DFT results

Within r²SCAN+SOC, a Cu_Si center in CsCl-type RuSi (1 of 16 replaced) (remark: doubtful) is found to have an energy of substitution of 0.8 eV.
Within PBEsol, the (11-20) corundum-type Ti2O3 surface (film thickness 5.0 Å) is found to have a work function φ of 3.7 eV. Experiment gives Ti2O3 (R-3c) a work function of 3.9 eV (single crystal, (10-12) face, UHV cleaved).